With vdW-DF3-opt1, we obtain for neutral Va$_{\mathrm{Te}}$ (site 2 of 7) in Cd$_2$Hg$_3$Zn$_2$Te$_7$ [Cm] (42-atom simulation cell, with respect to the elemental phases) (remark: doubtful: it includes the strain energy of another functional's geometry) a defect formation energy of 1.38 eV.
With DFT-HSE06, we obtain for a neutral Al-on-Zn antisite in Ba4ZnAl [P4/mmm] (24-atom cell, from the pure elements) (remark: doubtful: it includes the strain energy of another functional's geometry) a defect formation energy of 0.01 eV.